Relaxed structures from a DFT study of Mg on In's site at the In core of the 90° Shockley partial in InP (F-43m)

They can include metastable forms and reference structures, such as a clean host or a free molecule. Learned potentials proposed many of the starting structures, and made any amorphous part.

The defect in the dipole's cell (In287MgP288, charge +1), relaxed in r2SCAN:
576
Lattice="20.4103 -20.5032 0.021 22.9027 20.5032 -0.0398 0 0 16.707" pbc="T T T"
P 11.419 -10.673 0.017
In 21.091 -9.823 0.005
In 28.28 -9.822 0.005
P 21.137 -7.263 0.007
P 28.303 -7.267 0.007
In 16.334 -6.397 0.004
In 23.547 -6.399 0.005
In 30.702 -6.431 0.027
P 30.781 -3.865 0.011
P 37.693 -3.93 -0.002
P 16.478 -3.842 0.005
P 23.693 -3.838 0.002
In 18.926 -2.986 0.008
In 26.1 -2.96 -0.005
P 19.333 -0.449 0.025
In 21.747 0.44 -0.006
P 36.88 2.934 -0.01
P 22.066 2.987 -0.001
P 15.005 3.095 -0.009
In 17.377 3.899 0
In 24.485 3.862 -0.008
P 17.437 6.441 0.012
P 24.597 6.417 -0.004
P 31.884 6.357 0.036
In 34.308 7.246 -0.011
In 19.828 7.278 -0.001
In 27.017 7.259 -0.001
P 12.647 9.796 -0.009
P 19.838 9.829 0.005
P 27.052 9.821 -0.009
In 15.04 10.628 0.036
In 22.233 10.687 -0.01
In 29.471 10.672 0.002
P 22.177 13.244 -0.018
P 29.439 13.237 -0.024
In 17.391 14.024 -0.004
In 24.58 14.092 -0.028
In 31.867 3.777 0.111
P 15.005 13.176 0.09
In 14.561 0.58 0.197
In 33.184 -3.088 0.289
P 33.935 -0.616 0.9
In 12.036 0.684 1.377
P 36.008 -0.63 1.739
In 12.667 -6.281 2.043
P 12.732 -3.687 1.959
P 30.049 -0.499 2.007
In 4.673 0.433 2.044
In 25.381 0.445 1.996
In 40.851 0.447 2.034
P 11.415 3.052 2.004
In 6.771 3.894 2.022
In 13.763 3.956 2.031
In 23.224 17.508 2.041
P 22.851 20.057 2.038
P 17.627 -17.508 2.084
In 20.036 -16.647 2.087
P 19.915 -14.094 2.089
P 27.098 -14.066 2.073
In 15.03 -13.268 2.095
In 22.32 -13.24 2.088
P 15.037 -10.687 2.093
P 22.288 -10.685 2.089
P 29.45 -10.69 2.085
In 31.857 -9.9 2.096
In 10.217 -9.775 2.109
In 17.465 -9.826 2.096
In 24.688 -9.822 2.092
P 31.844 -7.361 2.096
P 17.518 -7.259 2.104
P 24.721 -7.267 2.09
P 10.234 -7.185 2.09
In 19.945 -6.407 2.097
In 27.121 -6.423 2.09
P 27.226 -3.864 2.08
P 5.203 -3.845 2.09
P 20.097 -3.846 2.104
In 36.514 -3.144 2.101
In 7.634 -3.003 2.11
In 22.522 -2.969 2.086
In 29.622 -3.04 2.096
In 15.271 -2.94 2.072
P 7.128 -0.462 2.063
P 22.938 -0.429 2.068
In 18.233 0.431 2.139
P 4.399 2.983 2.053
P 18.492 2.982 2.096
P 25.706 2.991 2.067
In 35.545 3.718 2.076
In 28.162 3.821 2.073
In 20.89 3.85 2.091
P 35.509 6.315 2.065
P 20.998 6.406 2.09
P 28.242 6.389 2.081
P 13.835 6.486 2.091
In 30.676 7.233 2.129
In 9.097 7.267 2.08
In 16.238 7.266 2.099
In 23.399 7.273 2.086
P 16.245 9.81 2.119
P 23.431 9.832 2.082
P 30.706 9.816 2.092
In 18.635 10.661 2.095
In 25.841 10.684 2.078
P 18.585 13.214 2.095
P 25.801 13.245 2.065
In 20.97 14.084 2.074
In 28.216 14.097 2.066
P 20.838 16.641 2.054
In 34.224 -6.541 2.225
P 15.84 -0.443 2.166
P 33.035 2.882 2.249
P 34.166 -4.001 2.411
In 32.352 0.414 2.65
P 12.058 -0.331 3.917
P 39.567 -0.439 4.05
In 28.828 0.426 4.039
In 37.085 0.426 3.987
In 11.607 -2.861 4.117
P 26.442 -0.44 4.133
In 1.143 0.435 4.145
In 7.792 0.71 4.15
P 14.888 2.996 4.128
P 36.852 2.969 4.145
P 7.958 3.155 4.145
In 39.29 3.839 4.125
Mg 10.358 3.892 4.094
P 10.258 6.396 4.14
P 24.441 16.646 4.134
In 19.638 17.525 4.13
P 21.238 -17.519 4.172
In 23.634 -16.656 4.171
P 16.277 -14.105 4.176
P 23.512 -14.106 4.176
In 18.698 -13.247 4.175
In 25.907 -13.249 4.169
P 11.422 -10.684 4.19
P 18.678 -10.688 4.177
P 25.859 -10.699 4.176
In 28.259 -9.873 4.175
In 13.834 -9.771 4.17
In 21.093 -9.832 4.177
P 21.141 -7.274 4.178
P 28.249 -7.331 4.179
P 13.861 -7.183 4.151
In 30.661 -6.593 4.19
In 16.315 -6.369 4.188
In 23.546 -6.405 4.176
In 9.026 -6.282 4.181
P 30.64 -4.07 4.168
P 37.705 -3.904 4.203
P 16.429 -3.805 4.2
P 23.686 -3.849 4.171
P 9.056 -3.67 4.17
In 3.94 -3.001 4.171
In 18.899 -2.969 4.186
In 26.091 -2.987 4.165
P 3.562 -0.451 4.159
P 19.341 -0.435 4.248
In 14.59 0.44 4.192
In 21.778 0.436 4.183
P 29.357 2.946 4.184
P 22.081 2.985 4.171
In 17.294 3.832 4.171
In 24.5 3.854 4.158
P 31.88 6.348 4.241
P 17.401 6.39 4.186
P 24.612 6.416 4.166
In 19.798 7.247 4.176
In 34.31 7.231 4.16
In 12.61 7.285 4.171
In 27.032 7.273 4.166
P 12.641 9.827 4.179
P 19.827 9.804 4.179
P 27.076 9.843 4.162
In 15.048 10.613 4.214
In 22.221 10.674 4.17
In 29.498 10.716 4.171
P 22.175 13.233 4.161
P 29.501 13.3 4.151
In 17.393 14.043 4.188
In 24.575 14.088 4.152
In 31.85 3.769 4.331
P 15.026 13.154 4.267
In 32.926 -3.126 4.49
P 32.251 -0.636 5.128
P 30.172 -0.632 5.95
P 36.122 -0.502 6.132
In 40.822 0.435 6.138
In 11.419 0.683 6.124
In 29.583 -3.127 6.241
In 7.644 -2.988 6.235
In 25.353 0.459 6.249
P 4.404 2.987 6.245
P 11.446 3.149 6.227
In 28.128 3.852 6.245
P 13.837 6.452 6.245
In 9.098 7.276 6.197
P 25.807 13.245 6.239
In 20.974 14.094 6.246
In 28.222 14.099 6.235
P 20.838 16.654 6.221
In 23.225 17.52 6.22
P 22.857 20.07 6.18
P 17.606 -17.516 6.255
In 20.024 -16.659 6.258
P 19.905 -14.103 6.266
P 27.1 -14.054 6.269
In 15.072 -13.224 6.264
In 22.313 -13.25 6.264
P 15.053 -10.656 6.254
P 22.28 -10.693 6.268
P 29.452 -10.68 6.269
In 31.854 -9.874 6.29
In 10.218 -9.781 6.278
In 17.481 -9.817 6.264
In 24.679 -9.83 6.26
P 17.531 -7.257 6.26
P 24.707 -7.277 6.267
P 31.845 -7.334 6.303
P 10.232 -7.191 6.273
In 27.11 -6.45 6.268
In 19.956 -6.406 6.265
In 12.671 -6.313 6.262
P 20.105 -3.851 6.261
P 27.19 -3.896 6.265
P 5.215 -3.84 6.253
P 12.739 -3.72 6.267
In 36.506 -3.05 6.274
In 22.529 -2.978 6.262
In 15.247 -2.908 6.305
P 7.143 -0.441 6.271
P 22.945 -0.439 6.265
In 4.687 0.439 6.259
In 18.081 0.44 6.306
P 18.473 2.98 6.261
P 25.688 3.002 6.256
In 20.884 3.841 6.253
In 35.639 3.842 6.275
In 6.769 3.909 6.253
In 13.859 3.91 6.259
P 20.997 6.401 6.262
P 28.232 6.412 6.262
P 35.558 6.402 6.25
In 16.236 7.261 6.276
In 23.402 7.266 6.253
In 30.663 7.259 6.305
P 16.246 9.807 6.302
P 23.435 9.828 6.255
P 30.701 9.833 6.267
In 18.638 10.652 6.267
In 25.846 10.681 6.25
P 18.596 13.203 6.266
In 34.236 -6.529 6.369
P 15.594 -0.36 6.399
P 33.22 2.939 6.43
P 34.19 -3.985 6.486
In 33.843 0.463 6.82
P 10.559 -0.494 8.175
In 29.125 0.434 8.193
In 37.361 0.404 8.163
P 21.229 -17.521 8.345
In 25.901 -13.198 8.341
In 28.28 -9.816 8.349
P 13.895 -7.232 8.328
P 16.482 -3.839 8.346
In 11.297 -2.981 8.286
In 26.1 -2.96 8.346
P 39.749 -0.454 8.268
P 19.34 -0.447 8.337
P 26.637 -0.432 8.263
In 1.14 0.432 8.322
In 21.752 0.442 8.328
P 36.881 2.936 8.342
P 7.955 3.04 8.33
P 22.068 2.989 8.344
P 29.391 2.975 8.311
In 10.329 3.94 8.346
In 24.487 3.864 8.341
In 39.294 3.853 8.318
P 24.598 6.42 8.348
P 10.257 6.474 8.318
In 34.307 7.246 8.343
In 12.663 7.267 8.34
P 12.65 9.806 8.346
P 27.053 9.825 8.345
In 22.24 10.695 8.344
P 29.44 13.242 8.334
P 22.188 13.254 8.336
In 17.393 14.028 8.35
In 24.591 14.104 8.329
P 24.465 16.664 8.307
In 19.64 17.493 8.317
In 23.622 -16.653 8.352
P 16.281 -14.091 8.357
P 23.518 -14.097 8.35
In 18.702 -13.238 8.356
P 11.419 -10.673 8.373
P 18.676 -10.677 8.357
P 25.875 -10.651 8.351
In 13.844 -9.805 8.35
In 21.092 -9.824 8.356
P 21.138 -7.264 8.359
P 28.302 -7.262 8.359
In 8.953 -6.391 8.366
In 16.336 -6.396 8.35
In 23.548 -6.399 8.357
In 30.702 -6.43 8.379
P 30.781 -3.864 8.365
P 37.695 -3.928 8.351
P 8.861 -3.828 8.362
P 23.694 -3.838 8.354
In 3.973 -2.988 8.354
In 18.931 -2.984 8.353
P 3.589 -0.439 8.369
In 8.206 0.503 8.399
P 15.021 3.118 8.36
In 17.396 3.911 8.365
P 31.884 6.357 8.39
P 17.445 6.452 8.364
In 19.837 7.287 8.354
In 27.019 7.262 8.352
P 19.845 9.837 8.359
In 15.045 10.634 8.39
In 29.472 10.676 8.357
P 15.008 13.181 8.444
In 31.866 3.777 8.465
In 33.184 -3.088 8.642
In 14.549 0.613 8.571
P 33.932 -0.615 9.253
In 12.079 0.605 9.909
P 36.007 -0.629 10.09
P 12.767 -3.739 10.307
In 25.38 0.446 10.345
P 17.629 -17.506 10.434
In 20.039 -16.647 10.436
P 19.916 -14.094 10.44
P 27.084 -14.044 10.422
In 15.031 -13.268 10.447
In 22.322 -13.239 10.439
P 15.038 -10.688 10.445
P 22.287 -10.683 10.441
P 29.447 -10.664 10.44
In 31.861 -9.892 10.449
In 17.465 -9.825 10.447
In 24.686 -9.819 10.442
P 24.72 -7.265 10.443
In 19.945 -6.404 10.448
In 27.119 -6.419 10.442
In 12.679 -6.32 10.392
P 27.224 -3.861 10.434
In 22.523 -2.968 10.437
In 29.621 -3.039 10.449
In 15.292 -2.931 10.42
P 30.046 -0.498 10.362
P 22.936 -0.426 10.41
In 40.86 0.449 10.373
P 4.395 2.983 10.415
P 11.44 3.044 10.416
P 18.518 2.985 10.449
P 25.707 2.992 10.417
In 35.545 3.718 10.429
In 28.162 3.822 10.426
In 6.749 3.92 10.398
In 20.91 3.857 10.443
In 13.802 3.956 10.422
P 35.509 6.315 10.418
P 21.008 6.413 10.443
P 28.242 6.39 10.434
P 13.845 6.486 10.447
In 9.066 7.303 10.396
In 23.407 7.281 10.44
P 23.439 9.84 10.436
P 30.706 9.816 10.445
In 18.638 10.665 10.449
In 25.848 10.695 10.433
P 18.588 13.217 10.448
P 25.814 13.259 10.421
In 20.973 14.087 10.427
In 28.229 14.12 10.427
P 20.842 16.644 10.405
In 23.228 17.512 10.393
P 22.863 20.061 10.364
In 10.216 -9.775 10.466
P 31.844 -7.355 10.451
P 17.517 -7.257 10.453
P 10.234 -7.186 10.453
P 5.229 -3.82 10.453
P 20.096 -3.843 10.453
In 36.514 -3.142 10.454
In 7.65 -2.921 10.482
P 15.905 -0.44 10.476
In 4.788 0.442 10.465
In 18.282 0.431 10.465
In 30.676 7.233 10.483
In 16.251 7.27 10.455
P 16.248 9.814 10.474
In 34.225 -6.537 10.579
P 7.242 -0.376 10.564
P 33.034 2.882 10.602
P 34.166 -3.998 10.764
In 32.35 0.414 11.004
P 12.354 -0.443 12.252
In 37.086 0.427 12.336
P 39.569 -0.438 12.389
In 28.823 0.427 12.394
P 21.228 -17.517 12.525
In 23.623 -16.653 12.528
P 16.278 -14.103 12.53
P 23.507 -14.102 12.529
In 18.699 -13.245 12.527
In 25.899 -13.239 12.529
P 11.423 -10.686 12.544
P 18.678 -10.685 12.53
P 25.853 -10.691 12.531
In 28.249 -9.862 12.531
In 13.837 -9.776 12.527
In 21.092 -9.83 12.53
P 21.138 -7.27 12.532
P 28.246 -7.322 12.534
P 13.865 -7.191 12.514
In 30.66 -6.59 12.545
In 16.315 -6.37 12.539
In 23.545 -6.403 12.53
In 9.03 -6.248 12.541
P 30.64 -4.067 12.522
P 23.683 -3.846 12.526
P 9.066 -3.637 12.54
In 3.936 -2.994 12.526
In 18.903 -2.967 12.539
In 26.089 -2.985 12.52
In 11.643 -2.901 12.456
P 3.534 -0.451 12.491
P 26.435 -0.437 12.488
In 1.13 0.437 12.483
In 21.791 0.438 12.534
P 29.355 2.946 12.537
P 14.937 2.976 12.488
P 22.092 2.987 12.526
P 36.852 2.97 12.497
P 7.878 3.111 12.492
In 17.324 3.837 12.527
In 39.29 3.84 12.476
In 24.508 3.856 12.512
In 10.263 3.964 12.491
P 17.411 6.394 12.541
P 24.617 6.419 12.52
P 10.256 6.498 12.485
In 34.31 7.229 12.513
In 12.657 7.295 12.535
In 19.806 7.251 12.531
In 27.035 7.277 12.519
P 12.642 9.833 12.535
P 19.829 9.807 12.533
P 27.08 9.847 12.516
In 22.223 10.676 12.524
In 29.502 10.724 12.525
P 22.175 13.234 12.515
P 29.51 13.307 12.506
In 17.394 14.044 12.542
In 24.575 14.089 12.506
P 24.438 16.645 12.486
In 19.638 17.525 12.48
P 37.704 -3.903 12.555
P 16.435 -3.806 12.55
P 19.359 -0.435 12.594
In 14.744 0.409 12.568
P 31.88 6.347 12.594
In 15.051 10.617 12.57
P 15.027 13.156 12.62
In 8.371 0.597 12.694
In 31.849 3.768 12.685
In 32.926 -3.124 12.844
P 32.25 -0.634 13.482
In 10.847 0.6 13.995
P 30.171 -0.631 14.304
P 36.127 -0.501 14.484
In 40.807 0.433 14.484
P 11.435 3.041 14.529
P 22.835 20.066 14.516
P 17.599 -17.517 14.608
In 20.015 -16.657 14.611
P 19.903 -14.101 14.619
P 27.083 -14.058 14.627
In 15.073 -13.222 14.62
In 22.311 -13.247 14.619
P 15.053 -10.654 14.615
P 22.278 -10.69 14.622
P 29.448 -10.67 14.62
In 31.854 -9.873 14.649
In 10.218 -9.778 14.629
In 17.481 -9.814 14.619
In 24.677 -9.829 14.62
P 17.529 -7.254 14.617
P 24.706 -7.276 14.622
P 10.233 -7.189 14.622
In 19.954 -6.404 14.621
In 27.108 -6.448 14.626
In 12.672 -6.309 14.623
P 5.201 -3.855 14.601
P 27.188 -3.895 14.62
P 20.102 -3.847 14.619
P 12.743 -3.723 14.636
In 29.582 -3.126 14.596
In 22.527 -2.976 14.618
In 36.507 -3.05 14.627
In 7.608 -2.927 14.598
P 6.98 -0.439 14.6
P 22.937 -0.436 14.63
In 4.617 0.434 14.608
In 25.348 0.459 14.607
P 4.38 2.987 14.6
P 18.491 2.978 14.618
P 25.688 3.002 14.613
In 20.896 3.842 14.609
In 35.64 3.842 14.628
In 6.75 3.9 14.602
In 13.828 3.858 14.588
In 28.128 3.852 14.6
P 13.835 6.413 14.603
P 21 6.401 14.617
P 28.232 6.411 14.616
P 35.559 6.402 14.604
In 16.229 7.246 14.631
In 9.067 7.29 14.589
In 23.403 7.265 14.607
P 23.433 9.825 14.609
P 30.702 9.833 14.619
In 18.632 10.645 14.621
In 25.843 10.676 14.603
P 18.591 13.197 14.619
P 25.801 13.237 14.592
In 20.968 14.089 14.599
In 28.215 14.093 14.586
P 20.83 16.649 14.573
In 23.216 17.516 14.569
P 31.844 -7.333 14.657
In 34.236 -6.528 14.724
In 15.251 -2.922 14.66
In 18.132 0.435 14.672
In 30.663 7.259 14.658
P 16.24 9.795 14.655
P 34.191 -3.984 14.84
P 15.675 -0.389 14.783
P 33.22 2.939 14.783
In 33.846 0.463 15.173
P 10.555 -0.443 16.363
In 29.125 0.434 16.547
In 37.362 0.402 16.519
In 11.271 -2.904 16.619
P 39.751 -0.454 16.626
P 26.637 -0.432 16.619
In 8.181 0.446 16.639
In 10.318 3.914 16.63
P 21.216 -17.52 16.7
In 23.61 -16.649 16.7
P 16.281 -14.092 16.712
P 23.514 -14.095 16.707
In 18.701 -13.238 16.711
In 25.902 -13.206 16.709
P 18.676 -10.677 16.712
P 25.875 -10.657 16.709
In 13.842 -9.796 16.71
P 13.889 -7.221 16.696
In 8.95 -6.386 16.709
P 8.855 -3.827 16.693
In 3.953 -3.003 16.691
P 3.488 -0.466 16.699
In 1.072 0.429 16.678
P 7.946 3.001 16.659
P 29.391 2.975 16.666
In 39.292 3.853 16.673
P 10.251 6.455 16.666
In 12.654 7.254 16.688
P 24.445 16.65 16.659
In 19.638 17.492 16.671
